HgTe3 (C2), temperature: 300, bands: hse06, carriers: electrons, doping: 19
functional: phonons at Γ and the response to a field (r2SCAN+rVV10)
effective polar optical phonon energy: 11 meV

cuprite Cu2O, temperature: 300, carriers: electrons, doping: 19
functional: r²SCAN
effective polar optical phonon energy: 49 meV
longitudinal modulus CL as entered in AMSET: 135 GPa

LiAl3GeSb2 (Imm2), temperature: 300, carriers: holes, doping: 19
functional: r²SCAN
effective polar optical phonon energy: 36 meV
longitudinal modulus CL as entered in AMSET: 108 GPa